compound	symmetry	system	functional	remark	surface energy [J/m2]
TaPd3(001) slab	#59	4.8-Å-thick slab	PET-OMat-S (machine-learned potential)	-	1.60
Co5Ni2(001) slab	#12	5.4-Å-thick slab	r²SCAN+rVV10	doubtful: it includes the strain energy of another functional's geometry	2.96